DFT results

* NbCo2Ir (Fm-3m), lattice parameters set to NbCo2Al values: r²SCAN average nearest-neighbor distance 2.568 Å, Ir-site bond length averaged over the 8 nearest neighbours 2.568 Å
* Mg2Ga2O5 (P63/mmc), lattice parameters set to Mg2In2O5 values: r²SCAN average nearest-neighbor distance 2.060 Å, average distance from the Ga site to its first coordination shell 2.117 Å
* Au2In (Pnma), lattice parameters set to Pd2In values: r²SCAN average nearest-neighbor distance 2.765 Å, Au-site bond length averaged over the 12 nearest neighbours 2.869 Å
* SnO2 (Fd-3m), -3.6% [110] uniaxial strain, lateral dimensions fixed: HSE06 average nearest-neighbor distance 2.074 Å, shortest O nearest-neighbour distance 2.065 Å, longest O–X distance (X = first-shell neighbor) 2.085 Å
* PtNi3Si4 (Cmc21), sheared by +2.25% between the [100] and [010] axes: r²SCAN average nearest-neighbor distance 2.300 Å, shortest Pt nearest-neighbour distance 2.372 Å, longest Pt–X distance (X = first-shell neighbor) 2.817 Å
* Ti6ZnBi2 (P-62m), lattice parameters set to Zr6ZnBi2 values: r²SCAN average nearest-neighbor distance 2.800 Å, average distance from the Ti site to its first coordination shell 3.182 Å
* MgPb2SSe2 (Cmc21), lattice parameters set to MgCd2SSe2 values: PBEsol average nearest-neighbor distance 2.856 Å, Pb-site bond length averaged over the 4 nearest neighbours 3.056 Å
* CsBiSSe (R3m), (0001) plane strained biaxially by +1.6%, remaining dimensions unchanged: HSE06 average nearest-neighbor distance 3.072 Å, shortest Cs nearest-neighbour distance 3.510 Å, longest Cs–X distance (X = first-shell neighbor) 3.652 Å
* LaRh2O6 (P-31m), +2.4% biaxial strain in the (10-10) plane, other dimensions held: r²SCAN average nearest-neighbor distance 2.036 Å, shortest La nearest-neighbour distance 2.478 Å, longest La–X distance (X = first-shell neighbor) 2.497 Å
* Y4PdO7 (C2/m), on the lattice of La4PdO7: PBEsol average nearest-neighbor distance 2.171 Å, average distance from the Y site to its first coordination shell 2.549 Å
* Ag3CuY4Te8 (P-4), lattice parameters set to Ag3CuIn4Te8 values: r²SCAN average nearest-neighbor distance 2.711 Å, Y-site bond length averaged over the 4 nearest neighbours 2.892 Å
* ordered BaMg2Zn0.5Cd0.5Ni (P4mm), lattice parameters set to Ba2Mg4Au2ZnCd values: r²SCAN average nearest-neighbor distance 2.868 Å, Ni-site bond length averaged over the 5 nearest neighbours 2.754 Å